First-principles data

Task: estimate the r²SCAN with semicore states result for an In atom (bonded to 6 O at 2.09 to 2.34 Å) in amorphous In-Ga-Zn oxide (In:Ga:Zn = 4:1:1) (defect-free, quenched sample 4) (remark: such values missed their lab check, which had only other elements; a learned potential made the glass).
Answer: C_Q (e²qQ/h) of ¹¹⁵In -179 MHz

Task: estimate the transition-state theory on optB88-vdW//r²SCAN+rVV10 result for HfCl4 adsorbed on a full inhibitor layer of butanethiol (bound by BuSH + OH* → C4H9S* + H2O; 5.6 per nm²), less one molecule per cell, on Cu2O(100) with 5.6 bridging OH/nm² (model of native copper oxide) (1.43 nm² cell) (remark: not checked against measurements; with estimated vibrations).
Answer: lg(k_des/s⁻¹), molecular desorption, T = 150 °C 11.2, lg(k_des/s⁻¹), molecular desorption, T = 250 °C 12.3 and lg(k_des/s⁻¹), molecular desorption, T = 350 °C 12.9